{"formula": "amorphous InGaZnO4 with a low mass density of 4.75 g cm⁻³", "case": "O atom (bonded to 1 In and 2 Ga; 3.19 Å from the defect) at an O vacancy holding one H (charge +1; as H on metal; the missing O was bonded to 1 Ga and 3 Zn; nearest metals Ga at 1.7 Å, Zn at 2.0 Å, Zn at 2.3 Å, Zn at 2.6 Å and Ga at 3.8 Å)", "xc": "r²SCAN", "remark": "such values missed their lab check; a learned potential made the glass", "¹⁷O QCC (C_Q) [MHz]": 4.19, "EFG asymmetry parameter η": 0.30}
{"formula": "Au_4/ML-WS2 (ML = monolayer)", "case": "lowest-energy geometry found, no chemical reaction with the support", "xc": "GGA-PBEsol", "remark": "the same calculation in r2SCAN+rVV10 missed its lab check", "−E_form per atom of the adsorbed cluster, relative to isolated adatoms (positive = stable) [eV]": 1.39, "detachment energy of one atom to an isolated adatom [eV]": 2.19, "energy per atom above the bulk-metal reference [eV]": 1.43, "per-atom atomisation energy of the adsorbed cluster into gas-phase atoms, leaving the clean slab [eV]": 2.30, "E_2 + E_2 − E_N (adsorbed clusters, N the total number of atoms) [eV]": 1.24}
{"formula": "reaction MoO(PhEt)* → Mo(PhEt)* + O* on Mo(111)", "case": "PhEt: ethylbenzene", "xc": "harmonic transition-state theory on r²SCAN+rVV10//rev-vdW-DF2", "remark": "the same calculation in rev-vdW-DF2 missed its lab check on barriers", "log₁₀ of the forward rate constant k_f (s⁻¹) at 200 °C": 4.0, "log₁₀ of the forward rate constant k_f (s⁻¹) at 300 °C": 5.7, "log₁₀ of the forward rate constant k_f (s⁻¹) at 400 °C": 6.8, "log10 of the site-normalized backward rate constant in s⁻¹ at unit coverages, 300 °C": 5.1}
{"formula": "diamond cubic Si", "sg": "Fd-3m", "case": "As on Si's site next to interstitial Si, in its lowest form at each charge", "xc": "HSE06", "remark": "the pair may not be bound", "relaxation volume (charge state +3, electron reservoir at the VBM) [Å^3]": 15.9, "ΔV_rel (q = +3, E_F = E_C) [Å^3]": 7.4, "biaxial strain coefficient of the defect formation energy ((001) plane, tensile positive), lowest value over all orientations, charge state +3, Fermi energy at the valence-band edge [meV/%]": -128, "biaxial strain coefficient of the defect formation energy ((001) plane, tensile positive), highest value over all orientations, charge state +3, Fermi energy at the valence-band edge [meV/%]": -110, "strain sensitivity of the defect formation energy under [110] uniaxial tensile stress, signed minimum over orientations (q = +3, Fermi level at VBM) [meV/%]": -60, "max. dE_f/dε over orientations (uniaxial stress ∥ [110], tensile ε > 0, q = +3, E_F = E_VBM) [meV/%]": -47}
{"formula": "a free-standing (111) film of 5 cation layers cut from polar orthorhombic (Pca21) HfO2", "case": "polar axis c, 1×2 cell, with 1 × (F⁻ added on the positive face and O replaced by F on the negative face) per 90 Å² cell", "xc": "PBEsol on r²SCAN+rVV10 geometries", "remark": "not checked against measurements; includes the effect of the field from its faces' net charge", "slab excess energy over the bulk crystal and isolated HF and H2O at 0 K, divided by the combined area of both faces [J m-2]": 1.095, "energy with respect to the bulk monoclinic (P21/c) phase and isolated HF and H2O molecules at 0 K [meV per cation]": 366.9, "per-pair energy of placing charges on the bare film's surfaces by reaction with HF and elimination of H2O (negative means energetically favourable) [eV]": -3.670}
{"formula": "H2* → 2 H* on EtCp/Ru(10-15) at 2.4 EtCp nm⁻²", "case": "surface cell area 1.69 nm²", "xc": "r²SCAN+rVV10//rev-vdW-DF2", "remark": "not checked against measurements; it may split as it lands", "surface reaction energy ΔE, each adsorbate in its own cell [eV]": -0.86}
{"formula": "SiO2 (amorphous, Si-CH3 coverage 4.1 nm⁻²)", "case": "O atom (in O4Ru; bonded to Ru; one of 2 alike) of reacted RuO4 (turned into CH3O4Ru (with CH3 from the slab, on Si)), θ = 0.69 nm⁻²", "xc": "r²SCAN on r²SCAN+rVV10 geometries", "remark": "one small patch, and a learned potential made the glass; other products may be lower", "Bader charge on O in the ground state [e]": -0.62, "range (max − min) of O 1s shifts over like atoms in the initial-state approximation [eV]": 0.05}
{"formula": "*CH3NH2 → *CH2NH2 + *H over Ir(111)", "xc": "rev-vdW-DF2", "remark": "this method missed its lab check", "E_TS − E_IS, with the adsorbed reactant as initial state [eV]": 0.90, "saddle-point energy with respect to the gaseous reactant [eV]": -0.63}
{"formula": "Pt(111), with a quarter layer of O in fcc hollows (2×2)", "case": "reaction Ru(dmbd)(CO)3 → C9H9O3Ru* + H* (dissociative adsorption; dmbd = 2,3-dimethylbutadiene), 1.07 nm² cell", "xc": "r²SCAN+rVV10", "remark": "its electronic state is in doubt", "TS bond length of the H–C bond that is cleaved [Å]": 2.04, "lower-bound estimate of the transition structure's imaginary frequency [cm^-1]": 595}
{"formula": "β-Si3N4", "case": "platinum-on-silicon substitution (PtSi), total magnetic moment 1 μB for q = -3 and 0 μB for q = -4", "xc": "HSE06", "remark": "an unsure charge correction; such energies were too low in their lab check", "E_em for electron capture at q = -3 (vertical, if radiative) [eV]": 0.31, "vertical defect-to-conduction-band transition energy, initial charge -4 [eV]": 2.57, "vertical photoluminescence energy for hole capture at charge -4 [eV]": 3.20, "vertical absorption energy for exciting a valence band electron to the defect at charge -3 [eV]": 5.46}
{"formula": "gas-phase reaction RuHF2⁻ → RuHF⁻ + F", "xc": "ωB97M-V//ωB97X-D3(BJ)", "remark": "not checked against measurements", "energy change on dissociation at 0 K [eV]": 4.86}
{"formula": "gas-phase dissociative ionization e⁻ + HfF4(PMe3) → HfF4 + PMe3⁺ + 2 e⁻", "xc": "B2GP-PLYP-D3(BJ)//ωB97X-D3(BJ)", "remark": "not checked against measurements", "0 K thermochemical limit for the reaction [eV]": 8.71}